Simulation summary

Mg3Sn3Se2Te4 (space group C2/m) was studied in PET-MAD-S 1.6 (machine-learned potential), where its lowest q = 0 optical phonon frequency ν_opt (minus sign if imaginary) equals 10.26 1/cm.
Within rev-vdW-DF2, VB2F8 (space group C2/m) is found to have a maximum spin magnetic moment on a single atom of 2.695 μB.
MgNiO2 (space group P4/mmm) was studied in LAK, where its magnetic moment equals 0.50 μ_B/atom.
Within HSE, tetragonal Ni₂AgSbTe₄ (space group I4̄2m) (remark: doubtful: it relaxed to a cell whose proportions differ from the given one's by over 8%) is found to have a ΔH_f of -0.05 eV per atom.